Simulation summary

triclinic ordered CuInS0.5TeSe0.5 in P1 / r²SCAN / average nearest-neighbor distance around Te (CN = 4): 2.700 angstrom
monoclinic ordered LiGaSTe0.5Se0.5 in C2 / r²SCAN / average nearest-neighbor distance around Te (CN = 4): 2.656 angstrom / average nearest-neighbor distance around Se (CN = 4): 2.476 angstrom
TeSe3O8 in C2 / r²SCAN / average nearest-neighbor distance around Te (CN = 4): 2.036 angstrom / average nearest-neighbor distance around Se (CN = 4): 1.922 angstrom
monoclinic Cd4Hg2Se2Te3S in C2 / HSE / average nearest-neighbor distance around Te (CN = 4): 2.820 angstrom / average nearest-neighbor distance around S (CN = 4): 2.592 angstrom